Simulation summary

formula  space group  case  functional  substitution energy [eV]
orthorhombic AuSbTe₂  Cmmm  substitutional I on the Te site, on 1 of 16 sublattice sites  HSE06  0.40